pristine (100) surface of TiN, Mo(CO)6 adsorbed on a full inhibitor layer of butylphosphonic acid (bound by BuPO3H2 → PC4H10O3* + ½ H2; 5.6 per nm²), 1.78 nm² cell by transition-state theory on optB88-vdW//r2SCAN+rVV10 (remark: not checked against measurements; with estimated vibrations) => log10 of the rate constant of molecular desorption in s⁻¹ (150 °C) 12.8
clean Cu(111), bis(cyclopentadienyl)dimethylhafnium adsorbed on a full inhibitor layer of butanethiol (bound by BuSH → C4H9S* + ½ H2; 6.1 per nm²), 1.48 nm² cell by transition-state theory on optB88-vdW//r2SCAN+rVV10 (remark: not checked against measurements; with estimated vibrations) => log10 of the rate constant of molecular desorption in s⁻¹ (150 °C) 11.6, log10 of the rate constant of molecular desorption in s⁻¹ (250 °C) 12.8
clean Ru(0001), tetrakis(dimethylamido)hafnium adsorbed on a full inhibitor layer of butyltrihydroxysilane (bound by Si(nBu)(OH)3 → SiC4H11O3* + ½ H2; 5.1 per nm²), 1.57 nm² cell by transition-state theory on optB88-vdW//r2SCAN+rVV10 (remark: not checked against measurements; with estimated vibrations) => log10 of the rate constant of molecular desorption in s⁻¹ (150 °C) 10.0, log10 of the rate constant of molecular desorption in s⁻¹ (250 °C) 11.8, log10 of the rate constant of molecular desorption in s⁻¹ (350 °C) 13.0
O-precovered W(110) (θ = 0.5 ML, threefold hollows, 2×1 structure), tricarbonyl(trimethylenemethane)ruthenium adsorbed on a full inhibitor layer of aniline (bound by aniline → C6H6N* + ½ H2; 3.5 per nm²), 1.70 nm² cell by transition-state theory on optB88-vdW//r2SCAN+rVV10 (remark: not checked against measurements; with estimated vibrations) => log10 of the rate constant of molecular desorption in s⁻¹ (150 °C) 12.4
a-SiO$_2$ with a surface OH coverage of 4.1 per nm², (cyclopentadienyl)tris(dimethylamido)hafnium adsorbed on a full inhibitor layer of octylphosphonic acid (bound by OctPO3H2 + OH* → PC8H18O3* + H2O; 4.1 per nm²), 1.45 nm² cell by transition-state theory on optB88-vdW//r2SCAN+rVV10 (remark: not checked against measurements; one patch of a glass that a learned potential made; the slab has a lower form; with estimated vibrations) => log10 of the rate constant of molecular desorption in s⁻¹ (150 °C) 8.9, log10 of the rate constant of molecular desorption in s⁻¹ (250 °C) 10.9, log10 of the rate constant of molecular desorption in s⁻¹ (350 °C) 12.2
amorphous Al2O3 with 7.2 OH per nm², MoCl5 adsorbed on a full inhibitor layer of octylphosphonic acid (bound by OctPO3H2 → OctPO3H2*; 4.5 per nm²), 1.11 nm² cell by transition-state theory on optB88-vdW//r2SCAN+rVV10 (remark: not checked against measurements; one patch of a glass that a learned potential made; the reference layer relaxed to a lower form; the slab has a lower form; with estimated vibrations) => log10 of the rate constant of molecular desorption in s⁻¹ (250 °C) 11.9, log10 of the rate constant of molecular desorption in s⁻¹ (400 °C) 13.0
amorphous Si3N4 with 4.3 NH2 and 4.3 NH per nm², carrying the product of RuCpEt(CO)2 → RuC9H10O2* (with new covalent bonds), H2 adsorbed, 1.16 nm² cell by transition-state theory on HSE06-D3(BJ)//r2SCAN+rVV10 (remark: not checked against measurements; one patch of a glass that a learned potential made; the reference surface relaxed to a lower form; the slab has a lower form) => log10 of the rate constant of molecular desorption in s⁻¹ (150 °C) 12.8, log10 of the rate constant of molecular desorption in s⁻¹ (250 °C) 12.9, log10 of the rate constant of molecular desorption in s⁻¹ (350 °C) 12.9, log10 of the rate constant of molecular desorption in s⁻¹ (450 °C) 12.9
amorphous WO3 with 4.1 OH per nm² (a model of tungsten's native oxide), carrying the product of Ru(PhEt)(Et-chd) → Ru(PhEt)* + Et-chd, H2 adsorbed, 1.46 nm² cell by transition-state theory on optB88-vdW//r2SCAN+rVV10 (remark: not checked against measurements; its electronic state is in doubt; one patch of a glass that a learned potential made; the precursor's own reaction is doubtful) => log10 of the rate constant of molecular desorption in s⁻¹ (150 °C) 12.6, log10 of the rate constant of molecular desorption in s⁻¹ (250 °C) 12.7, log10 of the rate constant of molecular desorption in s⁻¹ (350 °C) 12.8, log10 of the rate constant of molecular desorption in s⁻¹ (450 °C) 12.8
amorphous MoO3 with 4.1 OH per nm² (a model of molybdenum's native oxide), carrying the product of Mo(MeCp)(CO)2(NO) → Mo(MeCp)(CO)(NO)* + CO, H2 adsorbed, 1.46 nm² cell by transition-state theory on r2SCAN+rVV10 (remark: not checked against measurements; one patch of a glass that a learned potential made; the precursor's own reaction is doubtful) => log10 of the rate constant of molecular desorption in s⁻¹ (350 °C) 13.1, log10 of the rate constant of molecular desorption in s⁻¹ (450 °C) 13.1
Si(100)-(2×1), with one H on each dimer atom, carrying the product of Si-H* + Ru(cymene)(chd) → Si-Ru(cymene)(chd·H)*, H2 adsorbed, 1.18 nm² cell by transition-state theory on rev-vdW-DF2//r2SCAN+rVV10 (remark: not checked against measurements; the precursor's own reaction is doubtful) => log10 of the rate constant of molecular desorption in s⁻¹ (150 °C) 12.0, log10 of the rate constant of molecular desorption in s⁻¹ (250 °C) 12.0, log10 of the rate constant of molecular desorption in s⁻¹ (350 °C) 12.0, log10 of the rate constant of molecular desorption in s⁻¹ (450 °C) 12.0
OH-covered m-HfO$_2$(-111) (terminal hydroxyls: 2.3 nm⁻², bridging hydroxyls: 2.3 nm⁻²), bis(ethylcyclopentadienyl)ruthenium adsorbed on a full inhibitor layer of aniline (bound by aniline + OH* → C6H6N* + H2O; 4.6 per nm²), 1.31 nm² cell by transition-state theory on HSE06-D3(BJ)//r2SCAN+rVV10 (remark: not checked against measurements; with estimated vibrations) => log10 of the rate constant of molecular desorption in s⁻¹ (150 °C) 11.8, log10 of the rate constant of molecular desorption in s⁻¹ (250 °C) 13.0
O-Ru(C$_5$H$_5$)(CO)$_2$*-bearing amorphous TiO$_2$ (4.1 OH per nm²) from O-H* + Ru(C5H5)(C2H5)(CO)2 → O-Ru(C$_5$H$_5$)(CO)$_2$* + C$_2$H$_6$, H2 adsorbed, 1.46 nm² cell by transition-state theory on ωB97M-V//r2SCAN+rVV10 (remark: not checked against measurements; one patch of a glass that a learned potential made) => log10 of the rate constant of molecular desorption in s⁻¹ (150 °C) 12.9, log10 of the rate constant of molecular desorption in s⁻¹ (250 °C) 13.0, log10 of the rate constant of molecular desorption in s⁻¹ (350 °C) 13.0, log10 of the rate constant of molecular desorption in s⁻¹ (450 °C) 13.0
Cu2O(100) with 5.6 bridging OH per nm² (a model of copper's native oxide), carrying the product of Mo(C6H6)2 → C12H11Mo* + H* (by C-H scission), H2 adsorbed, 1.43 nm² cell by transition-state theory on HSE06-D3(BJ)//r2SCAN+rVV10 (remark: not checked against measurements; the precursor's own reaction is doubtful) => log10 of the rate constant of molecular desorption in s⁻¹ (150 °C) 12.7, log10 of the rate constant of molecular desorption in s⁻¹ (250 °C) 12.8, log10 of the rate constant of molecular desorption in s⁻¹ (350 °C) 12.9, log10 of the rate constant of molecular desorption in s⁻¹ (450 °C) 12.9
clean Mo(110), H2 adsorbed on a full inhibitor layer of methanesulfonic acid (bound by MeSO3H → CH3SO3* + ½ H2; 5.9 per nm²), 1.54 nm² cell by transition-state theory on r2SCAN+rVV10 (remark: this method missed its lab check on layers' densities and losses) => log10 of the rate constant of molecular desorption in s⁻¹ (150 °C) 12.7